DFT results

Crystal, Space group, Case, Theory, Remark, Result, measured
In2AgNiPd, P3m1, under an applied pressure of 12 GPa, HSE, -, theoretical electronic band gap 0.00 eV, -
ZnVZr2, P4/mmm, -, PBEsol+DMFT, -, theoretical electronic band gap 0.00 eV, -
Sn2NiFeNb2, I-42d, -, GGA-PBEsol, without LO-TO splitting, top zone-centre optical mode 290 cm-1, -
Zr3S2Se4, P3m1, -, OFR2, -, hole effective mass (harmonic mean over directions) 0.290 m_e, -
RbLi2O3, Imm2, -, r²SCAN, -, conduction-band effective mass 0.89 m_e, -
AlSb, P63/mmc, -1% biaxial strain in the (0001) plane, rMS-RPBEl, -, theoretical electronic band gap 0.00 eV, "unstrained AlSb (zincblende, F-43m): band gap = 1.58 eV (300 K)"
Heusler InPd2Mn, -, -, WC, -, magnetic moment per atom 1.05 Bohr magnetons per atom, -
BaAsO3, Fm-3m, -, GGA-PBEsol, -, aggregate shear-wave velocity V_S 3.479 km/s; Θ_D (elastic) 491.4 K, -
BaIn2P2, R-3m, -, r²SCAN, -, "lowest optical phonon frequency at Γ (imaginary shown as negative) 59.25 cm-1; lattice thermal conductivity at 300 K, averaged over x, y and z 7.655 W/(m·K); κ_ph(300 K) perpendicular to the c axis 8.310 W/(m·K); κ_L along the c axis at 300 K 6.346 W/(m·K); mean κ_lat of the monoisotopic crystal at T = 300 K 7.704 W/(m·K)", -
ZnMg2, I4/mcm, -, r²SCAN, -, N(E) within ~0.2 eV of E_F 0.337 states/eV per atom, -
ZnMg3O4, P-43m, -, GGA-PBEsol, -, crystallographic density D_x 3.533 g/cm^3; mean nearest-neighbour (NN) spacing 1.974 Å; a 4.564 Å; Zn–neighbour distance averaged over the 4 closest atoms 1.990 Å; Mg–neighbour distance averaged over the 4 closest atoms 1.972 Å, -
Ga3AlN2Sb2, Cmm2, on the lattice of Ga3AlN2As2, r²SCAN, -, N(E) within ~0.2 eV of E_F 0.293 states/eV per atom, -